We ran HSE on nickel incorporated on the boron sublattice in zincblende boron nitride (net charge -1, S = 1 spin state, roughly Cs-symmetric) and found that its sum of B atomic spin populations is 0.04 electrons, its sum of N atomic spin populations is 0.41 electrons and its sum of Ni atomic spin populations is 1.54 electrons.